DFT results

TaVSi₂As₂ in P4mm, tetragonal was studied in DFT-r2SCAN, where its E_f equals -0.50 eV atom⁻¹.
MgB₂C₂ in I4/mcm, tetragonal was studied in PBEsol+D3(BJ), where its E_f equals -0.02 eV atom⁻¹.
Within revTPSS, Ti₆N in Cmmm, orthorhombic is found to have an E_f of -0.56 eV atom⁻¹.
Within rMS-RPBEl, Lu₃As₂Bi in P3̄m1, trigonal (remark: doubtful: it includes the strain energy of another functional's geometry) is found to have an E_f of -1.20 eV atom⁻¹.
Cd₅STeSe₃ in P1, triclinic was studied in BEEF-vdW, where its E_f equals -0.59 eV atom⁻¹.
PtNiS4 in C2/m was studied in rVV10, where its E_f equals -0.41 eV atom⁻¹.
Within DFT-HSE06, Ag₂Al₅ in C2/m, monoclinic is found to have an E_f of 0.03 eV atom⁻¹.
Within DFT-r2SCAN, MgCd2Zn2S5 in Imm2 is found to have an E_f of -1.05 eV atom⁻¹.
LaPd₂Al in P6₃/mmc, hexagonal was studied in DFT-PBEsol, where its E_f equals -0.86 eV atom⁻¹.
PbZnSe2 in Cm was studied in DFT-HSE06, where its E_f equals -0.61 eV atom⁻¹.
Within optB88-vdW, MnFeCoSn in Pmmm (remark: doubtful: it includes the strain energy of another functional's geometry) is found to have an E_f of 0.11 eV atom⁻¹.
Na₂PdS₂ in Cmc2₁, orthorhombic was studied in DFT-PBEsol, where its E_f equals -0.87 eV atom⁻¹.
Nb₂PtPd in P4/mmm, tetragonal was studied in PET-OMat-S (machine-learned potential), where its E_f equals -0.48 eV atom⁻¹.
Pt₃In₂Te₂ in R3̄m, rhombohedral was studied in SevenNet-0 (machine-learned potential), where its E_f equals -0.40 eV atom⁻¹.
Within DFT-PBEsol, BaIn2Se2Te2 in Cccm is found to have an E_f of -0.86 eV atom⁻¹.
Within DFT-PBEsol, Ti2AgAl3 in P3m1 is found to have an E_f of -0.11 eV atom⁻¹.